HSE06+D3(BJ) run on tetragonal ordered Si0.5Ge0.5S2 (I4_1/a, tetragonal) (remark: doubtful: it includes the strain energy of another functional's geometry) finished: formation energy = -0.64 eV per atom
DFT-LDA run on CoC4N2H4Cl2, neutral V_C in a sheet, 26-atom simulation cell finished: net spin moment of the cell = 6 μB, largest spin moment on one atom = 2.501 μB
r²SCAN+D3(BJ) run on monoclinic ordered SnS0.25Se1.75 (Cm, monoclinic) finished: formation energy = -0.46 eV per atom
DFT (PBEsol) run on Sc3Ir2In3, (10-10)-oriented film, thickness ≈ 13 Å, indices referred to the ordered cell, Mg substituted for the outermost Sc finished: work function = 3.90 eV
HSE06 hybrid DFT run on monoclinic MgCd3Zn2Te5Se (Cm, monoclinic) finished: density = 5.263 g/cm³, mean distance to the nearest neighbour = 2.685 Å, lattice constant a = 16.63 Å, lattice constant b = 4.465 Å, lattice constant c = 10.69 Å, β of the conventional cell = 105.8 °
AM05 run on monoclinic Ag2HfP2 (C2/m, monoclinic) (remark: doubtful: the average over energy may be far from the value at the Fermi level itself, and can even change the other way) finished: density of states within about 0.4 eV of the Fermi level = 0.159 states/eV per atom
HISS+SOC run on monoclinic CdSbO2Cl(010) slab (P2_1/m, monoclinic), t_film = 6.0 Å (remark: doubtful: it includes the strain energy of another functional's geometry) finished: surface energy = 0.48 J/m²
AM05 run on tetragonal Sr2In (I4/mmm, tetragonal), neutral In_Sr, indium-rich, 27 atoms/cell (remark: doubtful: it includes the strain energy of another functional's geometry) finished: formation energy = 0.24 eV
HISS run on BaLaFeO4 (I4mm), (100) surface, 3.8 Å film finished: magnetic moment = 0.71 μB per atom
r2SCAN meta-GGA run on rhombohedral Sc4PtNi2Au(11-20) slab (R-3m, rhombohedral), t_film = 11.4 Å finished: mean distance to the nearest neighbour = 2.680 Å, distance between the film's outermost nuclei = 9.300 Å, shortest distance between two atoms = 2.524 Å
PBEsol+SOC run on EuGa2Al2 (I4/mmm), (100) surface, 4.2 Å film finished: surface energy = 1.12 J/m²
DFT (PBEsol) run on orthorhombic Cs4TeSeO8 (Cmmm, orthorhombic) finished: formation energy = -1.22 eV per atom
M06-2X run on MgCdHg8S8Se2 (C2) finished: calculated band gap = 2.88 eV
HSE06 hybrid DFT run on hexagonal close-packed Al, Sn_Al, substitution level 1/48 (remark: doubtful) finished: substitution energy = 0.91 eV
r2SCAN meta-GGA run on cubic ZrIr7 (Fm-3m, cubic), neutral H_i, 32-atom simulation cell finished: density of states within about 0.4 eV of the Fermi level = 0.666 states/eV per atom
r2SCAN meta-GGA run on tetragonal V5W4Cr(110) slab (P4/mmm, tetragonal), t_film = 4.3 Å finished: mean distance to the nearest neighbour = 2.449 Å, distance between the film's outermost nuclei = 2.043 Å, shortest distance between two atoms = 2.296 Å